Q: What does r2SCAN with half a core hole give for an O atom (neighbours Ga at 1.84 Å (which has 4 O), Ga at 1.89 Å (5 O), Zn at 2.02 Å (5 O)) in amorphous GaZnO_x (Ga/Zn = 5/1) (pristine, quenched model 8, 1 eV broadening, energies calibrated against the measured ZnO peak) (remark: not checked against measurements; a learned potential made the glass)?
A: The O K-edge absorption intensity at the top of peak 1 of 2 (as a cross section) is 1.19 Mb and the O K-edge XAS intensity at the top of peak 2 of 2 (as a cross section) is 1.32 Mb.

Task: estimate the DFT-HSE06 result for beryllium substituting for aluminum adjacent to magnesium substituting for aluminum in aluminium nitride (charge 0, spin 1, about C1 symmetry, nucleus: Mg with 4 N at 1.99 to 2.21 Å, part of the defect, 3.8 Å from the atom with the most spin).
Answer: ²⁵Mg quadrupolar coupling constant CQ 18.5 MHz, nuclear quadrupole coupling asymmetry η 0.23, atomic spin population (Voronoi partitioning) 0.034 electrons, local s-channel spin population (PAW-sphere projection) -0.002 electrons, atomic p spin population ρp (PAW sphere) 0.009 electrons and integrated d spin density inside the atomic PAW sphere 0.005 electrons

Task: estimate the DFT-HSE06 result for technetium substituting for gallium in monoclinic indium gallium zinc oxide (space group No. 10) (Ga and Zn ordered in rows, charge +1, spin 3/2, about Cs symmetry, nucleus: In with 6 O at 2.13 to 2.23 Å, 3.66 Å from the atom with the most spin, mean of 2 alike) (remark: the sign means little, as η is near 1).
Answer: CQ(¹¹⁵In) 158 MHz and nuclear quadrupole coupling asymmetry η 0.96

Q: What does HSE06 on r2SCAN geometries give for Ru on Si's site at the perfect 60° dislocation in Si (space group Fd-3m) (Burgers vector 1/2⟨110⟩, line along ⟨110⟩, glide plane (111), core structure: glide set, with a 5/7 ring and its core atoms paired along the line, one defect per 15.4 Å of line) (remark: not checked against measurements)?
A: The thermodynamically stable defect charge state at the core, midgap Fermi level is 0.00 e and the most stable charge state in the bulk with the Fermi level at mid-gap is 0.00 e.

Q: What does r2SCAN+rVV10 give for an O vacancy near the interface of amorphous HfO₂ on monolayer MoS₂ (z = 3.0 Å into a-HfO₂ (z = 0 at interface 2), bonding neighbors: 4 Hf) (remark: one site in one model; shallow levels aren't counted; a nearby site is lower; a lower state of another sort isn't counted; a lower structure may be missing)?
A: The equilibrium defect charge for any Fermi-level position within the band gap of monolayer MoS₂ is 2 e.

Task: estimate the RPBE ΔSCF on r2SCAN+rVV10 geometries result for an O atom (in H2O, which has no bond to the surface; bonded to 2 H; accepting an H bond from N, donating an H bond to O) of reacted H2O2 (split into O (on Ti) and H2O (with no bond to the surface)) on NH-terminated TiN(111) (1 ML of NH on the sites of the next N layer) (coverage 1.08 × 10¹⁴ cm⁻²) (remark: not checked against measurements; an idealized termination; other products may be lower; a charge-transfer final state, so the main line may lie higher).
Answer: O 1s CLS (ref. O bonded to H and O in gaseous H₂O₂, work function of the adsorbate-free surface added) -5.49 eV

Q: What does PBE0-D3(BJ)/SMD//B3LYP-D4 give for the cleavage of the Ga–O bond by H₃PO₄ in water for the GaF₂(H₂O)-OGa(OH)₂(H₂O) cluster model of Ga₂O₃ (alternative path (not the lowest found) with the incoming ligand adding to the metal first, 3 extra explicit waters, 1 M etchant) (remark: this method missed its lab check; the metal has fewer neighbors than in many solids, so may react far more easily than its film; the metal may hold too few waters; ωB97M-V's barriers on metals are below measured ones; forms with a further bridge, which can be much lower, were left out)?
A: The Gibbs free energy barrier at 25 °C (largest rise from the reactants or any preceding minimum) is 35.8 kJ/mol.

Q: What does RPBE//rev-vdW-DF2 give for the reaction OC(O)CHCO* → CHC(O)O* + CO* on Rh(100)?
A: The barrier height from the adsorbed reactant to the transition state is 0.37 eV.

Q: What does DFT-r2SCAN give for a Zn atom (bonded to 5 O; 3.97 Å from the defect) at an O vacancy holding two H (charge +2; as one H on metal and a hydroxyl; the missing O was bonded to 2 In and 2 Zn; nearest metals Zn at 1.8 Å, In at 2.4 Å, In at 2.4 Å, Zn at 2.8 Å and Zn at 3.6 Å) in amorphous InZnO_x (In/Zn = 1/5) (remark: such values missed their lab check; a learned potential made the glass)?
A: The ⁶⁷Zn quadrupole coupling constant (C_Q) is 6.2 MHz and the asymmetry parameter of the nuclear quadrupole interaction is 0.16.

Q: What does r2SCAN+rVV10 give for the reaction Mg* + 2 Cl* + Htfac(g) → Mg vacancy + MgCl(tfac)(g) + HCl(g) (tfac = trifluoroacetylacetonate) at a top Mg atom (originally bonded to 5 Cl) on (10-14) MgCl₂ (lateral cell area of 1.56 nm²) (remark: this method missed its lab check on which materials etch)?
A: The overall reaction energy per atom removed is 2.72 eV.

Q: What does ωB97M-V/SMD//B3LYP-D4 give for H₃PO₄-promoted aqueous hydrolysis of the Si-H bond of the native-oxide-on-silicon model cluster Si(OSiH₃)(SiH₃)₂-H (3 additional explicit water molecules, 1 M etchant, associative mechanism) (remark: this method missed its lab check; in ωB97M-V/SMD it lies below a neighboring minimum, so is no barrier from that side)?
A: The Gibbs free energy of TS2 (2 H transfers) relative to the separated reactants at 25 °C is 87.8 kJ/mol.

Task: estimate the rev-vdW-DF2 result for the band of the O-H stretch of hydrogen-bonded OH bonded to two Hf (the lower in wavenumber of 2 such; one mode per cell) at the reacting site after the step O-H* + Si2Cl6 → O-Si(SiCl3)Cl2* + HCl (SiCl3 = trichlorosilyl) on hydroxylated (-111) surface of monoclinic HfO₂ with 2.3 terminal OH/nm² and 2.3 bridging OH/nm² (lateral cell size 1.3 nm²) (remark: such values missed their lab check in r2SCAN+rVV10; the product may have lower forms).
Answer: harmonic frequency 3065 cm⁻¹

Q: What does LAK on r2SCAN geometries give for an In atom (bonded to 6 O at 2.10 to 2.48 Å) in amorphous oxide with a metal composition of In:Ga:Zn = 5:1:3 (quenched sample no. 6, free of defects) (remark: such values missed their lab check, which had only other elements; a learned potential made the glass)?
A: The QCC C_Q for In-115 is -127 MHz.

Task: estimate the CCSD(T)//ωB97X-D3(BJ) result for the gas-phase dissociative ionization e⁻ + Mo(allyl)(CO)2 → Mo(allyl)(CO) + CO⁺ + 2 e⁻ (remark: not checked against measurements; some of this molecule's thresholds have a large triples correction; a ground state's spin is unsure).
Answer: minimum energy thermochemically required for the reaction at 0 K 15.69 eV

Q: What does HSE06//r2SCAN+rVV10 give for the β-Si₃N₄(10-10) surface bearing 4.5 NH₂ and 4.5 NH per nm², with 6.0 HF per nm² adsorbed (lateral cell area of 1.32 nm²)?
A: The valence band maximum of the slab's upper half relative to vacuum is -5.16 eV and the E_LUMO − E_vac for the upper half of the slab is -0.62 eV.

Q: What does PBEsol on rescaled r2SCAN geometries give for the Ti_Ru–S_Ru defect pair in hexagonal elemental ruthenium (space group No. 194) (96-site cell, d_pair = 2.67 Å, site-to-site distance 2.65 Å, 2 host neighbors in common) (remark: the same calculation in r2SCAN missed its lab check on indium's pairs in Cu and Ag)?
A: The E_bind (> 0 attractive, < 0 repulsive) is 0.328 eV.

Q: What does r2SCAN with a full core hole give for an O atom (neighbours Ga at 1.88 Å (which has 4 O), Zn at 1.97 Å (4 O), Ga at 2.00 Å (6 O)) in amorphous GaZnO_x (Ga/Zn = 1/1) (pristine, quenched model 7, 1 eV broadening, energies calibrated against the measured ZnO peak) (remark: such values missed their lab check; a learned potential made the glass)?
A: The rising-edge energy at 0.25 Mb in the O K-edge absorption spectrum is 532.21 eV, the intensity-weighted mean energy of the O K-edge absorption (528–548 eV) is 538.50 eV, the position of the 1st of 3 absorption peaks at the O K edge is 534.9 eV, the O K-edge absorption peak energy (2nd of 3 peaks) is 538.4 eV and the O K-edge photoabsorption peak location (no. 3 of 3) is 542.1 eV.

Q: What does RPBE give for Zr at the coincidence interface of Mo(110) with Ru(0001) (one solute atom per 1.05 nm², matched at 15:16 surface cells, rotated by 24.7°, Ru strained by 3% and 0.9%) (remark: the same calculation in r2SCAN missed its lab check; an idealized interface, with no sites tried inside the Ru)?
A: The Rice-Wang strengthening energy per solute atom (positive = strengthening, negative = embrittling), solute remaining on the Ru surface is -0.25 eV.

Q: What does PBEsol with a finer k-mesh on r2SCAN+rVV10 geometries give for a shorted capacitor of polar (Pca21) ZrO2 (001) between Pt(110) electrodes (8 cation planes thick, fcc Pt strained to fit the film, abrupt single-domain model, polarization counted from cubic fluorite, polarized from bottom to top, with one O moved from the film's outermost layer into the electrode at the top interface, one per 80 Å², neutral cell) (remark: the same calculation in r2SCAN+rVV10 missed its lab check; the electrode is strained by up to 5.3%; an electrode reconstructed; the defect may be spread over several sites; includes a change in the film far from the defect)?
A: The energy change on moving that oxygen atom into the electrode is 2.96 eV.

Task: estimate the rev-vdW-DF2 result for adsorbed methanol (MeOH) on the bare (100) facet of TaC (not dissociated, surface concentration 0.78E14 cm-2) (remark: the same calculation in r2SCAN+rVV10 missed its lab check).
Answer: adsorption energy E_ads (negative = exothermic) -0.88 eV

Q: What does r2SCAN+rVV10//rev-vdW-DF2 give for CH₃NCH₂ adsorbed on Si-terminated NbSi₂(10-12) precovered with 5.9 N per nm² (simulation cell of 1.53 nm² in the surface plane) (remark: the same calculation in rev-vdW-DF2 missed its lab check on clean surfaces; the surface itself rearranges; the layer rearranges into a lower form than its reference)?
A: The E_ads (negative if bound) is -2.44 eV and the shift in adsorption energy vs. the clean surface (positive if weaker) is -0.47 eV.

Q: What does PBEsol on HSE06 geometries give for ruthenium substituting for titanium in antiferrodistortive strontium titanium trioxide (charge -1, spin 1/2, about C4h symmetry, nucleus: Ru with 6 O at 1.99 to 2.03 Å, part of the defect and with the most spin) (remark: transition-metal guests' couplings missed their lab check; some of the distortion may be the host's own; the orbital term is left out, and may be large)?
A: The ¹⁰¹Ru isotropic hyperfine constant is 49.6 MHz and the ¹⁰¹Ru anisotropic hyperfine constant b (A∥ = a + 2b) is 29.3 MHz.

Q: What does r2SCAN+rVV10//rev-vdW-DF2 give for cyclo[CH(CH₃)CH₂CH₂CH₂CH₂] adsorbed on Al-terminated D0₂₃-ZrAl₃(110) (remark: the same calculation in rev-vdW-DF2 missed its lab check)?
A: The E_ads (negative if bound) is -0.46 eV and the E_form using CH₄ gas and H₂ gas as references is 4.09 eV.

Q: What does r2SCAN+rVV10 on r2SCAN geometries give for cleavage along a (100) plane doped with Ag at Mo sites in cubic molybdenum (space group No. 229) (Ag coverage 2.52 atoms nm⁻² or 1 per 4 primitive 1×1 cells, no net cell charge, cleavage through a 1.58 Å interlayer gap) (remark: not checked against measurements; r2SCAN probably overstates the clean faces' magnetism)?
A: The rigid ΔW_sep per Ag atom (doped minus pure crystal) is -2.95 eV, the maximum traction under rigid separation (estimated at the r2SCAN peak-traction opening) is 38.6 GPa and the peak traction change Δσ_max/σ_max,0 relative to the pure crystal (estimated at the r²SCAN peak opening) is -13.6 %.

Q: What does G0W0@ωB97X-D3(BJ)//ωB97X-D3(BJ) give for gaseous Ti(OMe)4(OH2) (name: aquatetramethoxotitanium) (remark: not checked against measurements)?
A: The vertical ionization energy from occupied level 13 (counted from the HOMO, degenerate levels as one) is 15.6 eV, the vertical ionization energy from occupied level 14 (counted from the HOMO, degenerate levels as one) is 18.9 eV, the vertical ionization energy from occupied level 15 (counted from the HOMO, degenerate levels as one) is 21.6 eV, the vertical ionization energy from occupied level 16 (counted from the HOMO, degenerate levels as one) is 29.8 eV and the vertical ionization energy from occupied level 17 (counted from the HOMO, degenerate levels as one) is 32.5 eV.

Task: estimate the ωB97M-V/SMD//B3LYP-D4 with no outer waters and a literature proton hydration energy result for the formation of [Bi(C₂H₅O₇P₂)(OH)(H₂O)₄]⁻ from [Bi(C₂H₅O₇P₂)(H₂O)₄] and H₂O in aqueous solution with release of H⁺ (ligand, in any protonation state: 1-hydroxyethane-1,1-diphosphonate) (remark: this method missed its lab check; the method's mean absolute error on like measurements is 4.1 log units).
Answer: acid dissociation constant (pKa) at 25 °C 3.9 and standard reaction free energy ΔG° at 25 °C 22.1 kJ/mol

Q: What does TASK give for C on Hf's site near the interface of monoclinic HfO2(001) on amorphous SiO2 (site bonded to 7 O atoms, 0.4 Å on the monoclinic HfO₂ side of interface 2) (remark: one site in one model; includes a wider rearrangement of the stack; its depth differs with its charge; the same calculation in HSE06 missed its lab check)?
A: The effective correlation energy U (negative for negative-U behavior), charge state -1 is -2.79 eV.

Task: estimate the r2SCAN+rVV10 result for the etch step *Zr + *OH + HF(g) + NH3(g) → *Zr-F + H2O(g) + NH3(g) (HF turning OH into H2O, with NH3 as the proton's relay) on hydroxylated monoclinic ZrO₂ (-111) surface with terminal OH, bridging OH and H₂O at 2.3, 2.3 and 2.3 nm⁻² (periodic slab with a lateral area of 1.33 nm²) (remark: not checked against measurements; a better way to the gas may need less; the product is barely a minimum).
Answer: total desorption energy of the two gaseous products 1.86 eV

Q: What does r2SCAN+rVV10 give for polar orthorhombic (Pca21) HfO2 with Sr on 6.25% of the cation sites and compensating vacancies on 3.12% of the O sites (clamped to the polar phase's (111) plane at +2% biaxial strain, in its own lowest orientation, one quasi-random Hf30Sr2O62 cell) (remark: the best-oriented polar phase is strongly distorted)?
A: The effective coordination number of Sr is 6.8, the mean bond length at Sr sites is 2.498 Å, the effective coordination number of Hf is 6.4, the mean bond length at Hf sites is 2.128 Å, the effective coordination number of O is 3.3 and the mean bond length at O sites is 2.133 Å.

Task: estimate the DFT-HSE06 result for manganese substituting for gallium in gallium mononitride (charge +1, spin 3/2, about Cs symmetry, nucleus: Ga with 4 N at 1.93 to 2.00 Å, 3.16 Å from the atom with the most spin, mean of 2 alike).
Answer: e²qQ/h for ⁶⁹Ga 16.0 MHz, nuclear quadrupole coupling asymmetry η 0.20, atomic spin population (Voronoi partitioning) 0.004 electrons, local s-channel spin population (PAW-sphere projection) 0.002 electrons and atomic p spin population ρp (PAW sphere) 0.002 electrons

Task: estimate the ωB97M-V/SMD//B3LYP-D4 result for the first intermediate in the aqueous cleavage of the Ge-O bond of Ge(OH)F2-OSiH3 (a cluster model of SiGe's oxide) by OH⁻ (3 further explicit waters, etchant at 1 mol/L, associative path; at this point: adduct).
Answer: Wiberg bond index of the Ge–O bond to the leaving group 0.69, q_IAO(central Ge) 1.76 e and IAO partial charge of the leaving oxygen atom -0.99 e

Task: estimate the rev-vdW-DF2 result for SiFCH₃* dissociation to SiCH₃* + F* over Si-terminated HfSi(210) (lattice constants b < c < a) (remark: not checked against measurements).
Answer: reaction energy E_rxn, non-interacting separate adsorbates 0.09 eV